With B2GP-PLYP-D3(BJ)//ωB97X-D3(BJ), we obtain for the gas-phase negative-ion formation process TiS + e⁻ → S⁻ + Ti (remark: not checked against measurements; a ground state's spin is unsure) a thermodynamic energy threshold E_thr at 0 K of 2.51 eV.
Calculations on one Ar atom in a-SiO2 with a low mass density (at one cell's bottleneck, in a ring of 10 Si and 10 O atoms, centred 2.87 Å from the nearest atom of the undisturbed glass, closest contact Ar to O 2.97 Å) with r²SCAN+rVV10 (remark: the glass is a bond-switching model; the top is approximate, as no saddle converged) yield a hop length d over the migration barrier of 5.0 Å, a net displacement of the most displaced host atom in the barrier-crossing event of 0.0 Å, a diffusion barrier of that individual hop from its less stable site, with coarser settings of 0.14 eV and an Em of that single hop from its lower-energy site (coarser settings) of 0.17 eV.
With rev-vdW-DF2, we obtain for the dissociation of adsorbed CH3CHO into adsorbed CH2CHO and H on Cu(111) (remark: not checked against measurements) a ΔEr (each adsorbed species calculated separately) of 0.17 eV.
With r²SCAN-D4//PBE0-D3(BJ), we obtain for the gas-phase reaction TiBr4 → TiBr3 + Br a bond strength as the dissociation enthalpy at T = 298 K of 338.3 kJ/mol.
With optB88-vdW//rev-vdW-DF2, we obtain for the elementary step RuH(PF3)4* → RuH(PF3)3* + PF3* on the Ru/Si-terminated (110) surface of RuSi in the CsCl structure type (remark: the same calculation in rev-vdW-DF2 missed its lab check; no saddle was found on the path) a barrier along the proposed path, relative to the adsorbed reactant of 0.22 eV.
With CCSD(T)//ωB97X-D3(BJ), we obtain for gaseous BH(NMe2)2 (name: bis(dimethylamino)borane) an IP_vert of 7.87 eV.
Calculations on gaseous AuCl (name: gold monochloride) with PBE0-D3(BJ)//ωB97X-D3(BJ) (remark: not checked against measurements) yield a vertical electron affinity (VEA) of 2.01 eV, an adiabatic electron affinity EA_ad of 2.11 eV and a first VDE of the corresponding monoanion of 2.35 eV.
With RPBE//rev-vdW-DF2, we obtain for the dissociation of adsorbed CH2C(CH)O into adsorbed CHC(CH)O and H on Ru(10-15) an activation energy from the adsorbed reactant of 0.90 eV.
Calculations on the reaction [CHO2]* + Ru(EtCp)2 → EtCp* + [CHO2]Ru(EtCp) (Ru(EtCp)2 = bis(ethylcyclopentadienyl)ruthenium) at a full inhibitor layer of HCOOH (bound by HCOOH + NH2* → CHO2* + NH3; 4.3 per nm²) on amorphous Si3N4 with 4.3 NH2 and 4.3 NH per nm² (1.16 nm² cell) with rev-vdW-DF2//r²SCAN+rVV10 (remark: not checked against measurements; a higher saddle may lie on the way; from a constrained structure, not a true saddle; its edge-sharing tetrahedra may be unusually reactive; one patch of a glass that a learned potential made; the slab has a lower form) yield an ETS relative to the separated reactants of 3.18 eV and an activation barrier relative to the adsorbed state of 4.16 eV.
With r²SCAN + T-matrix and Boltzmann transport, we obtain for Cd on Si's site in 3C-SiC (space group F-43m) (charge +1, 3 unpaired electrons, no free-carrier scattering, 1e20 defects/cm³) (remark: this method missed its lab check on dopants that give free carriers; the defect's scattering is probably a little low; leaves out scattering by the defect's spin or reorientation; may not be converged in the phonon mesh) a 300 K lattice thermal conductivity with phonon MFPs boundary-limited to 20 nm of 29.5 W/m-K, a 300 K lattice thermal conductivity with phonon MFPs boundary-limited to 100 nm of 63.6 W/m-K and a 300 K lattice thermal conductivity with phonon MFPs boundary-limited to 1000 nm of 100 W/m-K.
With rev-vdW-DF2, we obtain for the reaction CH3CH* → CH2CH* + H* on Ni/Si-terminated NiSi(010) (axes b < a < c) (remark: not checked against measurements) a ΔEr (each adsorbed species calculated separately) of 0.13 eV.
With rev-vdW-DF2, we obtain for I loss from SiBrI* to give SiBr* and I* on the Si-terminated (210) facet of HfSi (axis convention b < c < a) a stretched Si-I bond length in the TS geometry (bond breaking) of 3.35 Å, a magnitude of the imaginary frequency at the transition state in the rigid-slab approximation of 98 cm^-1, a q_Bader(ads) at the TS of -0.83 e and a ZPE correction to the forward barrier of -0.01 eV.
With ωB97M-V/SMD//B3LYP-D4, we obtain for Si(OH)3-OSiH3 + NH4⁺/F⁻ (aqueous Si–O cleavage, SiO2 cluster model) (3 further explicit waters, etchant at 1 mol/L, its parts already together, associative path) (remark: this method missed its lab check) a gas-phase electronic contribution to the activation free energy at 25 °C of -58.7 kJ/mol, an implicit-solvent correction to the activation free energy at 25 °C of 45.4 kJ/mol, a contribution of the zero-point energy change to the free energy of activation at 25 °C of 13.6 kJ/mol, a ΔH‡_thermal (25 °C, excl. ZPE) of -3.5 kJ/mol and a contribution of the entropy of activation to ΔG‡ at 25 °C (−TΔS‡) of 63.0 kJ/mol.
Calculations on the gas-phase dissociative electron attachment e⁻ + Mn(EtCp)2 → Mn(EtCp)⁻ + EtCp with ωB97M-V//ωB97X-D3(BJ) (remark: not checked against measurements; a ground state's spin is unsure) yield a thermodynamic energy threshold E_thr at 0 K of 2.35 eV.
With rev-vdW-DF2, we obtain for decomposition of adsorbed SiHOH to adsorbed OH and adsorbed SiH on the Mo(110) surface a stretched O-Si bond length in the TS geometry (bond breaking) of 2.45 Å, a magnitude of the imaginary frequency at the transition state in the rigid-slab approximation of 145 cm^-1, a q_Bader(ads) at the TS of -0.68 e and a ZPE correction to the forward barrier of -0.02 eV.
Calculations on the band of the bend of GeH bonded to Si (one mode per cell) at the reacting site after the step GeH3* → GeH* + H2(g) (at two bonded surface atoms (Si-GeH3 and Si-H)) on otherwise hydrogen-terminated Si(110) surface (1.3 nm² cell) with rev-vdW-DF2 (remark: not checked against measurements; the product may have lower forms) yield a surface-normal component of the infrared intensity per cell of 1.5 km/mol.
Calculations on gaseous SiMe3Br (name: bromotrimethylsilane) with binary-encounter-Bethe (BEB) theory on Hartree-Fock orbitals with an ωB97M-V threshold (remark: not checked against measurements) yield a total electron-impact ionization cross section at 100 eV of 15.2 Å², a total electron-impact ionization cross section at 200 eV of 11.6 Å², a total electron-impact ionization cross section at 500 eV of 6.63 Å² and a total electron-impact ionization cross section at 1000 eV of 3.97 Å².
Calculations on wurtzite GaN with Lu on 16.7% of the cation sites ((0001) film at +3% biaxial strain, one quasi-random Ga40Lu8N48 cell, single domain) with r²SCAN+rVV10 (remark: not checked against measurements) yield an elastic stiffness coefficient c11 (Voigt notation) of 265 GPa, an elastic stiffness coefficient c12 (Voigt notation) of 104 GPa, an elastic stiffness coefficient c13 (Voigt notation) of 102 GPa, an elastic stiffness coefficient c33 (Voigt notation) of 246 GPa and an elastic stiffness coefficient c44 (Voigt notation) of 90 GPa.
With RPBE, we obtain for the vacancy-mediated jump of one Ag solute atom into an adjacent vacant Rh site in rhodium (space group Fm-3m) (2.69 Å jump with fractional vector 0, 0.5, 0.5) (remark: not checked against measurements) an energy barrier Eb of 0.86 eV.
Calculations on decomposition of adsorbed SiF(CH3)2 to adsorbed SiFCH3 and adsorbed CH3 on the W(110) surface with rev-vdW-DF2 (remark: this method missed its lab check) yield an activation energy from the adsorbed reactant of 0.52 eV.
With ωB97M-V//PBE0-D3(BJ), we obtain for the gas-phase reaction Ir(CO)4 → Ir(CO)3 + CO (remark: not checked against measurements) a bond strength as the dissociation enthalpy at T = 298 K of 123.0 kJ/mol, a reaction Gibbs free energy at 298 K and 1 bar of 74 kJ/mol, a reaction Gibbs free energy at 500 K and 1 bar of 40 kJ/mol and a reaction Gibbs free energy at 700 K and 1 bar of 7 kJ/mol.
Calculations on a Zn atom (bonded to 4 O at 1.94 to 2.05 Å) in a-InGaZnO4 (cooling rate 3 K/ps) (defect-free, quenched sample 8) with r2SCAN meta-GGA (remark: such values missed their lab check; a learned potential made the glass) yield a ⁶⁷Zn C_Q of 18.8 MHz and an EFG tensor asymmetry of 0.58.
With r²SCAN on r²SCAN+rVV10 geometries, we obtain for a free-standing Hf0.5Zr0.5O2 slab (parent phase: polar orthorhombic Pca21, orientation: (110), cation layers: 8) (polar axis c, Hf and Zr in alternate planes, with 4 H2O taken up on each face per 37 Å² cell) (remark: not checked against measurements; some molecules are loosely bound and turn easily; sensitive to the arrangement of H) an unsigned vacuum potential jump ΔV_vac between opposite faces of 0.00 eV.
Calculations on wurtzite Al0.67Sc0.33N with Ga on 16.7% of the cation sites ((0001) film at +3% biaxial strain, one quasi-random Al24Sc16Ga8N48 cell) with DFT (PBEsol) (remark: not checked against measurements) yield a static dielectric constant in the c-plane, strain-clamped of 10.89 and a low-frequency dielectric constant for E ∥ c, clamped cell of 17.86.
Calculations on a Zn atom (bonded to 4 O; 2.26 Å from the defect) at interstitial H (charge -1; as a hydroxyl; nearest metals Zn at 2.3 Å, Zn at 2.6 Å, Zn at 2.6 Å, In at 2.7 Å and Ga at 3.0 Å) in amorphous In-Ga-Zn oxide (In:Ga:Zn = 5:1:3) with r2SCAN meta-GGA (remark: not checked against measurements; a learned potential made the glass; it may ionize in a larger cell; metals trap two of the electrons, and in HSE06 such forms are almost never as stable as charge +1; without the cell's charged background, about 0.2 eV higher per unit of positive charge; with the core hole its sign may differ) yield an initial-state contribution to the Zn 1s binding energy shift from the average over Zn atoms in the defect-free film of 0.32 eV and a ΔEB(Zn 1s, initial state) with respect to the same site in the defect-free cell of 0.32 eV.
With DD-PBE0, we obtain for interstitial H in amorphous In-Zn oxide (In:Zn = 1:1) (mean over samples, Fermi level at the conduction band minimum, against ½H2) (remark: a learned potential made the glass; not checked against measurements) a formation energy at the most stable site in charge state +1 of -1.09 eV and an E_form at the most stable site (q = -1, hydride only for q = -1) of 0.56 eV.
With DFT (PBEsol), we obtain for layered hexagonal (held flat) GaN with Lu on 8.33% of the cation sites (clamped to the wurtzite phase's (0001) plane at +1% biaxial strain, one quasi-random Ga44Lu4N48 cell) (remark: not checked against measurements) an energy above the wurtzite film of 441.8 meV per formula unit.
With ωB97X-D3(BJ), we obtain for gaseous MoH2Cl3⁻ (triplet, anion of: trichlorodihydridomolybdenum) a widest Cl–Mo–H angle of 142 ° and a hydrogen–molybdenum–hydrogen angle of 65 °.
Calculations on a Zn atom (bonded to 4 O; 2.49 Å from the defect) at an O vacancy holding one H (charge +1; as H on metal; the missing O was bonded to 2 Ga and 1 Zn; nearest metals Zn at 1.9 Å, Ga at 2.1 Å, Ga at 2.2 Å, Ga at 3.2 Å and Zn at 3.2 Å) in amorphous Ga-Zn oxide (Ga:Zn = 1:1) with r2SCAN meta-GGA (remark: such values missed their lab check; a learned potential made the glass) yield a ⁶⁷Zn C_Q of 22.1 MHz and an EFG tensor asymmetry of 0.62.
Calculations on the band of the skeletal bend at CH bonded to two C (mixed with the skeletal bend at C bonded to three C; one mode per cell) at the reacting site after the step O-H* + Hf(MeCp)2Me(OMe) → O-Hf(MeCp)2(OMe)* + CH4 on hydroxylated α-Al2O3(0001) surface with 15.3 bridging OH groups per nm² (1.4 nm² cell) with DFT (PBEsol) (remark: such values missed their lab check in r2SCAN+rVV10; the product may have lower forms) yield a vibrational frequency in the harmonic approximation of 587 cm^-1.
With r²SCAN+rVV10, we obtain for a free-standing cubic (P-43m) ZrO2(111) slab with 8 cation layers (bare, held to its symmetry) (remark: not checked against measurements; keeps its phase only while its symmetry is held) an effective coordination number in cation layer 7, counted from the surface with the higher vacuum level of 7.4 and an effective coordination number in cation layer 8, counted from the surface with the higher vacuum level of 6.4.
Calculations on a Ge vacancy near the interface of SiO2 on relaxed Si0.75Ge0.25(001) (7.9 Å into the Si0.75Ge0.25 from interface 1, at a site bonded to 1 Ge + 3 Si) with HISS (remark: one site in one model; shallow levels aren't counted) yield an equilibrium charge state with EF = E_VBM of Si0.75Ge0.25 of 1 e and a stable charge state at the CBM of Si0.75Ge0.25 of -2 e.